Crystal, Space group, System, Theory, Remark, Result
intermetallic NbIr2, No. 141, "(001) slab, 6.0 Å thick", DFT-LDA, doubtful: it includes the strain energy of another functional's geometry, surface energy σ 3.4 J m-2
intermetallic Mg4YPt2, No. 136, -, HSE06 hybrid DFT, doubtful: it includes the strain energy of another functional's geometry, ΔE_f -0.8 eV/atom
intermetallic Ag2In3, No. 12, "(100) slab, 13.5 Å thick", rev-vdW-DF2, -, density of electronic states g(E) within roughly 0.2 eV on either side of the Fermi level 0.373 states/eV per atom
In3Al2AsSb4, No. 119, "(100) slab, 6.7 Å thick", DFT (PBEsol), -, surface energy σ 0.5 J m-2
intermetallic Ti2PtNi2, No. 127, "(100) slab, 6.7 Å thick", HISS, -, work function Φ 3.8 eV
TiTa2Te4, C2/m, "(110) surface, 6.9 Å film", PBEsol+DMFT, -, max. long-lived d moment (PM state) 0.991 Bohr magnetons; largest unscreened (instantaneous) d-shell local moment 1.829 Bohr magnetons; quasiparticle mass enhancement 1.652
cesium rubidium palladium selenide CsRbPdSe2, No. 44, "(100) slab, 11.5 Å thick", r2SCAN meta-GGA, -, CBM depth below vacuum 2.4 eV
yttrium nickel palladium silicide Y4NiPd3Si2, No. 8, -, r2SCAN meta-GGA, -, mean atomic volume 20 Å³/atom